Computed values

HSE06 on r²SCAN geometries run on amorphous In-Ga-Zn oxide (In:Ga:Zn = 1:4:1), O atom (bonded to 1 In and 2 Ga; 3.20 Å from the defect) at interstitial H (charge -1; as a hydroxyl; nearest metals Ga at 2.4 Å, In at 2.4 Å, Ga at 2.5 Å, Zn at 2.6 Å and Ga at 2.7 Å) (remark: such values missed their lab check; a learned potential made the glass; metals trap two of the electrons, and in HSE06 such forms are almost never as stable as charge +1) finished: quadrupole coupling C_Q of ¹⁷O = 6.60 MHz
TASK run on H interstitial near the interfaces of HfO2 on SiO2 on Si(110), 1.8 Å into the amorphous SiO2 from interface 1, the upper (110) face of Si against SiO2, bonded to 1 O at charge +1, bonded to 1 Hf + 1 Si at charge -1 (remark: one site in one model; one charge is only metastable; the H stays a proton, with its electrons on the stack's own atoms; its depth differs with its charge; the same calculation in HSE06 missed its lab check) finished: transition level above valence band of Si (0/-1) = -0.26 eV
DFT-HSE06 run on an N dangling bond (backed by two Si and one Ga) with Se in place of the N near the interface of Si3N4 on the polar faces of GaN, 1.4 Å into the amorphous Si3N4 from interface 1, the Ga face, (0001), of GaN against Si3N4 (remark: one site in one model; not checked against measurements) finished: passivation reaction energy (negative if exothermic) exchanging atoms with trigonal Se and N2 molecules (Fermi level at mid-gap of GaN) = -0.44 eV
DFT-HSE06 run on interstitial H in amorphous In-Ga-O with an In/Ga atomic ratio of 1/1, EF at the CBM, referenced to ½H2 (remark: a learned potential made the glass; the activation energy is too high, to judge by measurements) finished: standard deviation over samples of the lowest formation energy plus long-range migration barrier (charge +1) = 0.13 eV
DFT-r2SCAN run on an extra Si atom in amorphous W39Si23N38, relaxed from the largest voids, mean over sites (remark: a learned potential made the glass) finished: Bader charge of Si (at rest) = 1.30 e, Bader volume of Si (at rest) = 10.7 Å³, magnetic moment of Si (at rest) = 0 μB, distance from Si to its nearest atom (at rest) = 1.78 Å
DFT-r2SCAN run on non-crystalline InGaZnO4 formed by cooling at 3 kelvin per picosecond, Zn atom (bonded to 4 O and 1 H; to 4 O without the defect; 1.91 Å from the defect) at an O vacancy holding one H (charge -1; as H on metal; the missing O was bonded to 1 In, 1 Ga and 2 Zn; nearest metals Zn at 1.3 Å, Ga at 1.9 Å, Zn at 1.9 Å, In at 2.6 Å and Ga at 3.2 Å) (remark: such values missed their lab check; a learned potential made the glass; it may ionize in a larger cell; metals trap two of the electrons, and in HSE06 such forms are almost never as stable as charge +1) finished: quadrupole coupling C_Q of ⁶⁷Zn = 20.2 MHz, field-gradient asymmetry η = 0.70
r²SCAN ΔSCF on r²SCAN+rVV10 geometries run on Si(111)-2×2 with adatoms plus rest atoms, clean, C atom (in C5H7O2; bonded to 3 H and C; one of 2 alike) of reacted acetylacetone (enol) (split into C5H7O2 (on Si) and H (on Si)), at a coverage of 0.65/nm² (remark: not checked against measurements; the real surface's full reconstruction is left out; other products may be lower) finished: initial-state part of the C 1s shift (relative to C bonded to 3 H and C in gaseous Hacac, a mean over 2 such atoms) = 1.17 eV
HSE06-D3(BJ)//r²SCAN+rVV10 run on (101) face of α-cristobalite SiO2 carrying 4.9 NH2 per nm², etch step (*O)2SiF2 + H2O(g) → (*O)SiF2(OH) + *OH (H2O breaking the Si-O back bond; once the site has reacted with 1 HF), 1.63 nm² supercell (remark: not checked against measurements; the surface is metastable, as it has a lower form) finished: adsorption energy before reaction (negative if bound) = -0.45 eV, reaction energy (from the separated reactants to the product) = 0.14 eV, reaction energy (from the separated reactants to the product, at the best site found) = -0.33 eV
r²SCAN on HSE06 geometries run on ordered Hf0.5Zr0.5O2 (Pc, no. 7), Ag-for-Hf substitution, polar orthorhombic phase, Hf and Zr in alternate (001) planes, charge -2, spin 1/2, about C1 symmetry, nucleus: O with 2 Zr at 2.11 to 2.29 Å and 2 Hf at 2.15 to 2.24 Å, 4.5 Å from the atom with the most spin finished: quadrupole coupling eQVzz/h of ¹⁷O = -1.55 MHz, net spin on the atom (in its Voronoi cell) = 0.013 electrons
DFT-r2SCAN run on amorphous InGaZnO_x (In/Ga/Zn molar ratio 5/1/6), O atom (bonded to 1 In and 3 Zn; 3.63 Å from the defect) at interstitial H (charge -1; as a hydroxyl; nearest metals Zn at 2.5 Å, Zn at 2.6 Å, Ga at 2.7 Å, In at 2.7 Å and In at 2.8 Å) (remark: not checked against measurements; a learned potential made the glass; it may ionize in a larger cell; metals trap two of the electrons, and in HSE06 such forms are almost never as stable as charge +1; includes a lasting rearrangement of the glass; without the cell's charged background, about 0.2 eV higher per unit of positive charge; with the core hole its sign may differ) finished: initial-state O 1s binding-energy shift (relative to its element's mean in the defect-free film) = 0.31 eV, initial-state O 1s binding-energy shift (relative to the same atom without the defect) = 0.15 eV
PBEsol with a finer k-mesh on r²SCAN+rVV10 geometries run on ferroelectric Pca2_1 HfO2(001) film sandwiched between W(110) electrodes under short-circuit conditions, 8 cation planes thick, bcc W strained to fit the film, abrupt single-domain model, polarization counted from cubic fluorite, with 1/2 O added and 1/2 H added for each outermost cation at its top interface, polarized toward the top interface (remark: not checked against measurements; includes any change in the interface's reconstruction) finished: energy change from the stoichiometric interface (relative to O2 and H2 at 0 K, uncorrected) = -4.35 eV per OH added
rev-vdW-DF2 run on single Au adatom on the bare W termination of WC(0001) (remark: the same calculation in r2SCAN+rVV10 missed its lab check on metal adatoms) finished: adsorption energy from the free atom (negative if bound) = -3.766 eV